First-principles data

Task: estimate the r2SCAN+rVV10 result for LaNiSi$_{2}$ [#160].
Answer: N(E) within ~0.2 eV of E$_{F}$ 0.467 states/eV per atom and Fermi velocity averaged over the Fermi surface 4.133 10⁵ m/s

Q: What does LDA (VWN) give for HfZr$_{3}$Cu$_{2}$ [#99] (using the HfZr$_{3}$Au$_{2}$ cell parameters)?
A: The N(E) within ~0.2 eV of E$_{F}$ is 0.695 states/eV per atom.

Task: estimate the vdW-DF3-opt2 result for PdAg3 [Pm-3m] (remark: doubtful).
Answer: N(E) within ~0.2 eV of E$_{F}$ 0.267 states/eV per atom

Q: What does MS-PBEl give for Hf$_{2}$RuCu [#225]?
A: The N(E) within ~0.2 eV of E$_{F}$ is 0.686 states/eV per atom and the Fermi velocity averaged over the Fermi surface is 3.786 10⁵ m/s.

Q: What does r2SCAN+rVV10 give for Zn$_{2}$GaAl$_{2}$ [#10] (using the Mg$_{2}$GaAl$_{2}$ cell parameters)?
A: The N(E) within ~0.2 eV of E$_{F}$ is 0.378 states/eV per atom.

Task: estimate the DFT-PBEsol result for GdNi$_{4}$Sn [#65].
Answer: N(E) within ~0.2 eV of E$_{F}$ 0.766 states/eV per atom, spin polarisation near the Fermi level -0.23 %, isotropic shear modulus μ (Hill approximation) 65.04 GPa, E$_{Hill}$ 170.2 GPa, maximum spin magnetic moment on a single atom 6.908 μB and Poisson's ratio (Hill) 0.309

Q: What does DFT-HSE06 give for LaCuAl$_{2}$Ga [#107] (-1.5% biaxial strain parallel to (001))?
A: The N(E) within ~0.2 eV of E$_{F}$ is 0.214 states/eV per atom, the strain-induced change in total energy is 3.158 meV/atom and the ⟨σ$_{∥}$⟩ (tension positive) is -1.726 GPa.

Q: What does PBEsol+SOC give for Ba$_{3}$CoO$_{6}$ [#12]?
A: The N(E) within ~0.2 eV of E$_{F}$ is 0.679 states/eV per atom, the maximum spin magnetic moment on a single atom is 1.507 μB and the maximum absolute m$_{orb}$ over all atomic sites is 0.033 μB.

Q: What does DFT-HSE06 give for Ga4AlN4As [I-4m2]?
A: The N(E) within ~0.2 eV of E$_{F}$ is 0.052 states/eV per atom, the isotropic shear modulus μ (Hill approximation) is 76.57 GPa, the E$_{Hill}$ is 197.9 GPa, the elastic constant C$_{11}$ is 265.7 GPa, the elastic constant C$_{12}$ is 99.25 GPa and the elastic constant C$_{13}$ is 127.8 GPa.

Q: What does HSEsol give for ZnPt2In [Pmm2]?
A: The N(E) within ~0.2 eV of E$_{F}$ is 0.231 states/eV per atom and the Fermi velocity averaged over the Fermi surface is 12.44 10⁵ m/s.

Task: estimate the DFT-HSE06 result for ZrNb$_{2}$N [#129] (remark: doubtful: the average over energy may be far from the value at the Fermi level itself, and can even change the other way).
Answer: N(E) within ~0.2 eV of E$_{F}$ 0.589 states/eV per atom

Q: What does DFT-PBEsol give for MgScRh$_{4}$ [#216]?
A: The N(E) within ~0.2 eV of E$_{F}$ is 0.771 states/eV per atom, the isotropic shear modulus μ (Hill approximation) is 82.07 GPa, the E$_{Hill}$ is 214.2 GPa, the elastic constant C$_{11}$ is 260.3 GPa, the elastic constant C$_{12}$ is 144.3 GPa and the elastic constant C$_{44}$ is 103.6 GPa.

Task: estimate the DFT-r2SCAN result for Pd8TeS [P-4] (-2.4% biaxial strain in the (001) plane, other dimensions held).
Answer: N(E) within ~0.2 eV of E$_{F}$ 0.428 states/eV per atom, strain-induced change in total energy 19.80 meV/atom and ⟨σ$_{∥}$⟩ (tension positive) -8.852 GPa

Q: What does DFT-PBEsol give for Mo$_{2}$Cu$_{3}$Ag$_{3}$ [#38]?
A: The N(E) within ~0.2 eV of E$_{F}$ is 0.868 states/eV per atom, the isotropic shear modulus μ (Hill approximation) is 46.24 GPa, the E$_{Hill}$ is 127.0 GPa, the Poisson's ratio (Hill) is 0.373, the aggregate compressional wave velocity V$_{P}$ is 4.768 km/s and the transverse sound velocity v$_{t}$ of the polycrystalline aggregate is 2.145 km/s.

Q: What does DFT-r2SCAN give for ReB$_{2}$ [#166] (-1.6% biaxial strain parallel to (10$\bar{1}$0))?
A: The N(E) within ~0.2 eV of E$_{F}$ is 0.258 states/eV per atom, the strain-induced change in total energy is 10.88 meV/atom and the ⟨σ$_{∥}$⟩ (tension positive) is -12.54 GPa.

Q: What does DFT-PBEsol give for LaCo$_{2}$B$_{2}$ [#139] (external pressure of 6 GPa)?
A: The N(E) within ~0.2 eV of E$_{F}$ is 0.421 states/eV per atom, the intraband plasma frequency ω$_{p}$ (isotropic average) is 4.079 eV, the basal-plane Drude plasma energy ħω_p is 3.646 eV, the ω$_{p}$ ∥ c is 4.831 eV, the mean ρ$_{0}$ × λ over crystal directions is 13.08 10⁻¹⁶ Ω m² and the ab-plane ρ × λ is 15.86 10⁻¹⁶ Ω m².

Task: estimate the BEEF-vdW result for Sc$_{4}$Au$_{3}$ [#166].
Answer: N(E) within ~0.2 eV of E$_{F}$ 1.169 states/eV per atom

Q: What does DFT-r2SCAN give for CaZr$_{2}$Ir$_{2}$ [#139] (+3% biaxial strain parallel to (001))?
A: The N(E) within ~0.2 eV of E$_{F}$ is 0.769 states/eV per atom, the strain-induced change in total energy is 18.55 meV/atom and the ⟨σ$_{∥}$⟩ (tension positive) is 4.336 GPa.

Task: estimate the DFT (LDA) result for ScInSb$_{2}$Te$_{6}$ [#160].
Answer: N(E) within ~0.2 eV of E$_{F}$ 0.280 states/eV per atom

Q: What does r2SCAN+SOC give for YTiO [P4/nmm]?
A: The N(E) within ~0.2 eV of E$_{F}$ is 0.875 states/eV per atom.

Q: What does DFT-r2SCAN give for ZrNbW$_{2}$N$_{4}$ [#25]?
A: The N(E) within ~0.2 eV of E$_{F}$ is 0.258 states/eV per atom.

Q: What does DFT-HSE06 give for BaAl$_{2}$GaSi [#107]?
A: The N(E) within ~0.2 eV of E$_{F}$ is 0.368 states/eV per atom.

Task: estimate the DFT-PBEsol result for Mo$_{2}$Cr$_{3}$Fe [#166] (ε_[11$\bar{2}$0] = +3%, uniaxial).
Answer: N(E) within ~0.2 eV of E$_{F}$ 1.512 states/eV per atom, strain-induced change in total energy 9.569 meV/atom and uniaxial stress (tension positive) 8.029 GPa

Task: estimate the HISS result for PdNi$_{2}$Al [#123] (ε_[001] = -0.5%, uniaxial) (remark: doubtful: the cell isn't fully relaxed).
Answer: N(E) within ~0.2 eV of E$_{F}$ 0.273 states/eV per atom, spin polarisation near the Fermi level -6.37 %, maximum spin magnetic moment on a single atom 0.995 μB, strain-induced change in total energy 95.88 meV/atom and uniaxial stress (tension positive) 2.255 GPa

Task: estimate the mBEEF result for CaInGe [C2/m].
Answer: N(E) within ~0.2 eV of E$_{F}$ 0.267 states/eV per atom

Q: What does rev-vdW-DF2 give for W$_{4}$Ag [#139]?
A: The N(E) within ~0.2 eV of E$_{F}$ is 0.897 states/eV per atom.

Task: estimate the BEEF-vdW result for Pt$_{5}$Au [#123].
Answer: N(E) within ~0.2 eV of E$_{F}$ 1.554 states/eV per atom

Q: What does DFT-PBEsol give for HfIn$_{2}$Tl [#119]?
A: The N(E) within ~0.2 eV of E$_{F}$ is 0.361 states/eV per atom, the Fermi velocity averaged over the Fermi surface is 6.822 10⁵ m/s, the isotropic shear modulus μ (Hill approximation) is 41.15 GPa, the E$_{Hill}$ is 105.8 GPa, the elastic constant C$_{11}$ is 121.3 GPa and the elastic constant C$_{12}$ is 77.95 GPa.

Q: What does BEEF-vdW give for TaPt [#63] (-1.5% biaxial strain parallel to (010))?
A: The N(E) within ~0.2 eV of E$_{F}$ is 1.007 states/eV per atom, the Fermi velocity averaged over the Fermi surface is 3.650 10⁵ m/s, the strain-induced change in total energy is 8.187 meV/atom and the ⟨σ$_{∥}$⟩ (tension positive) is -5.079 GPa.

Task: estimate the DFT-PBEsol result for ZrSi2 [Cmcm] (-2% biaxial strain in the (001) plane).
Answer: N(E) within ~0.2 eV of E$_{F}$ 0.202 states/eV per atom, strain-induced change in total energy 10.63 meV/atom and ⟨σ$_{∥}$⟩ (tension positive) -5.372 GPa

Task: estimate the rVV10 result for Hg2BrI [P42cm].
Answer: N(E) within ~0.2 eV of E$_{F}$ 1.038 states/eV per atom

Q: What does HSE03 give for Ti$_{5}$Pt$_{3}$ [#65]?
A: The N(E) within ~0.2 eV of E$_{F}$ is 0.786 states/eV per atom.